Computed values

According to DFT-r2SCAN, the (101) surface of orthorhombic Y$_{2}$Ni$_{3}$Si$_{5}$ (Ibam) (non-spin-polarized) has a work function of 4.14 eV. At the DFT-r2SCAN level, the (111) surface of Y2GeAs (Cmcm) shows a work function of 3.59 eV. According to r2SCAN+rVV10, the (20-1) surface of La2NiZn (P21/m) (no spin) has a work function of 2.62 eV. At the DFT-r2SCAN level, PrAl2Si2 (10-12) (P-3m1, No. 164) shows a work function of 4.19 eV. At the r2SCAN+rVV10 level, the (10-2) surface of monoclinic Ge$_{3}$SbTe$_{6}$ (P2$_{1}$/m) shows a work function of 4.63 eV. According to DFT-r2SCAN, the (10-1) surface of monoclinic La$_{2}$RhAu (P2$_{1}$/m) has a work function of 2.98 eV. At the r2SCAN+D4 level, the (0001) surface of rhombohedral Ge$_{5}$Te$_{6}$ (R-3m) shows a work function of 4.88 eV. At the DFT-r2SCAN level, the (11-26) surface of LaMg2Ni9 (R-3m) shows a work function of 3.82 eV.